| Formula | Method | Remark | Activation barrier from the separately adsorbed reactants [eV] |
|---|---|---|---|
| reaction Rh(C2H4)2(Cp)* + O* → Rh(cyclo[CCHCHCHCH])(C2H4)2* + OH* on Rh(211) | optB88-vdW//rev-vdW-DF2 | the same calculation in rev-vdW-DF2 missed its lab check | 1.55 |
| adsorbed H₂ + adsorbed F → adsorbed HF + adsorbed H over Ru(0001) | RPBE//rev-vdW-DF2 | - | 0.35 |